First-principles data

r²SCAN run on BaPbBr3Cl in Pmn21 finished: crystallographic density Dx = 5.46 g/cm³, E_compound − E_competing phases = 20 meV per atom, cohesive energy per atom = 3.60 eV per atom
r²SCAN+rVV10 run on GeBr·H2O in Cm finished: crystallographic density Dx = 3.20 g/cm³, E_compound − E_competing phases = 51 meV per atom, cohesive energy per atom = 3.38 eV per atom
r²SCAN run on PtBe5 in #216 finished: crystallographic density Dx = 7.53 g/cm³, E_compound − E_competing phases = -144 meV per atom, cohesive energy per atom = 4.60 eV per atom
r²SCAN+rVV10 run on CdPo in #225 finished: crystallographic density Dx = 8.94 g/cm³, E_compound − E_competing phases = 83 meV per atom, cohesive energy per atom = 2.11 eV per atom, DOS at the Fermi level = 0.53 per eV per atom [measured: CdPo (sphalerite, F-43m): density 7.2 g/cm³]
r²SCAN+rVV10 run on NaAuSe in #139 finished: crystallographic density Dx = 5.75 g/cm³, E_compound − E_competing phases = 92 meV per atom, cohesive energy per atom = 3.15 eV per atom
r²SCAN+rVV10 run on Ga2Ti7O6 in C2/m finished: crystallographic density Dx = 5.39 g/cm³, E_compound − E_competing phases = -4 meV per atom, cohesive energy per atom = 6.24 eV per atom, DOS at the Fermi level = 0.33 per eV per atom
r²SCAN run on NaLuRuH6 in F-43m finished: crystallographic density Dx = 6.21 g/cm³, E_compound − E_competing phases = -101 meV per atom, cohesive energy per atom = 3.42 eV per atom
r²SCAN+rVV10 run on InAsO4 in #82 finished: crystallographic density Dx = 4.06 g/cm³, E_compound − E_competing phases = 179 meV per atom, cohesive energy per atom = 4.32 eV per atom
r²SCAN run on MgRhB4 in #65 finished: crystallographic density Dx = 5.03 g/cm³, E_compound − E_competing phases = 52 meV per atom, cohesive energy per atom = 5.57 eV per atom, DOS at the Fermi level = 0.15 per eV per atom
r²SCAN+D4 run on AlAsO4 in #152 finished: crystallographic density Dx = 3.42 g/cm³, E_compound − E_competing phases = 23 meV per atom [measured: density 3.25 g/cm³]
r²SCAN run on Y3Co3Si7 in #38 finished: crystallographic density Dx = 5.16 g/cm³, E_compound − E_competing phases = 6 meV per atom, cohesive energy per atom = 5.25 eV per atom, DOS at the Fermi level = 0.43 per eV per atom
r²SCAN run on zinc blende LiF finished: crystallographic density Dx = 2.18 g/cm³, cohesive energy per atom = 4.36 eV per atom [measured: LiF (Fm-3m): cohesive energy 854.33 kJ/mol (298.15 K, atomisation enthalpy at 298 K); LiF (phase not stated): density 2.64 g/cm³ (single crystal, 4 K)]
r²SCAN+rVV10 run on K2TcCl6 in #225 finished: crystallographic density Dx = 2.82 g/cm³, E_compound − E_competing phases = -118 meV per atom, cohesive energy per atom = 3.53 eV per atom
r²SCAN+rVV10 run on NaBaP in #129 finished: crystallographic density Dx = 3.78 g/cm³, E_compound − E_competing phases = 21 meV per atom, cohesive energy per atom = 3.28 eV per atom
r²SCAN run on ThPaN2 in #166 finished: crystallographic density Dx = 12.66 g/cm³, E_compound − E_competing phases = -4 meV per atom, cohesive energy per atom = 7.24 eV per atom, DOS at the Fermi level = 0.53 per eV per atom
r²SCAN+rVV10 run on γ-CuBr in #216 finished: crystallographic density Dx = 5.38 g/cm³, E_compound − E_competing phases = 52 meV per atom, cohesive energy per atom = 3.11 eV per atom [measured: density 5.05 g/cm³, cohesive energy 2.9 eV per atom]
r²SCAN run on Mo2P3 in #36 finished: crystallographic density Dx = 6.42 g/cm³, E_compound − E_competing phases = 86 meV per atom, cohesive energy per atom = 4.82 eV per atom, DOS at the Fermi level = 0.26 per eV per atom
r²SCAN run on Sr4Re7O28Br in #81, without spin polarization finished: crystallographic density Dx = 4.18 g/cm³, cohesive energy per atom = 5.70 eV per atom
r²SCAN+rVV10 run on YHCl in #166 finished: crystallographic density Dx = 3.76 g/cm³, E_compound − E_competing phases = -57 meV per atom, cohesive energy per atom = 4.35 eV per atom, DOS at the Fermi level = 0.15 per eV per atom
r²SCAN run on K9Ca3Rh4Si4 in #69 finished: crystallographic density Dx = 1.75 g/cm³, E_compound − E_competing phases = 33 meV per atom, cohesive energy per atom = 3.22 eV per atom, DOS at the Fermi level = 0.52 per eV per atom
r²SCAN run on Nb3Mo2 in #139 finished: crystallographic density Dx = 9.23 g/cm³, cohesive energy per atom = 6.23 eV per atom, DOS at the Fermi level = 0.63 per eV per atom
r²SCAN run on SrInSn2 in #123 finished: crystallographic density Dx = 6.44 g/cm³, E_compound − E_competing phases = 89 meV per atom, cohesive energy per atom = 3.06 eV per atom, DOS at the Fermi level = 0.56 per eV per atom
r²SCAN+rVV10 run on ordered Na0.25Li0.75I in #29 finished: crystallographic density Dx = 3.32 g/cm³, E_compound − E_competing phases = 29 meV per atom, cohesive energy per atom = 2.84 eV per atom
r²SCAN+U+rVV10 run on Tl2MnVBr6 in P21/c finished: crystallographic density Dx = 5.82 g/cm³, E_compound − E_competing phases = 42 meV per atom
r²SCAN+rVV10 run on AgNbS2 in #166 finished: crystallographic density Dx = 6.07 g/cm³, cohesive energy per atom = 4.94 eV per atom, DOS at the Fermi level = 0.056 per eV per atom
r²SCAN+rVV10 run on K2ThI6 in #162 finished: crystallographic density Dx = 4.13 g/cm³, E_compound − E_competing phases = 38 meV per atom, cohesive energy per atom = 3.40 eV per atom
r²SCAN run on Li3Fe2O5 in #12 finished: crystallographic density Dx = 4.16 g/cm³, cohesive energy per atom = 4.72 eV per atom
GGA-PBE run on Y2Sb2TeI in #129 finished: crystallographic density Dx = 5.99 g/cm³, E_compound − E_competing phases = 93 meV per atom, cohesive energy per atom = 3.96 eV per atom, DOS at the Fermi level = 0.20 per eV per atom
r²SCAN run on BaPt2Zn3In6 in #191 finished: crystallographic density Dx = 8.74 g/cm³, E_compound − E_competing phases = -13 meV per atom, cohesive energy per atom = 3.21 eV per atom, DOS at the Fermi level = 0.20 per eV per atom
r²SCAN run on TlCuO in #63 finished: crystallographic density Dx = 8.29 g/cm³, E_compound − E_competing phases = 54 meV per atom, cohesive energy per atom = 3.48 eV per atom
r²SCAN run on RbGeCl3 in #160 finished: crystallographic density Dx = 2.75 g/cm³, E_compound − E_competing phases = 35 meV per atom, cohesive energy per atom = 3.18 eV per atom
r²SCAN run on Li3WO3N in #31 finished: crystallographic density Dx = 4.97 g/cm³, E_compound − E_competing phases = 2 meV per atom, cohesive energy per atom = 5.24 eV per atom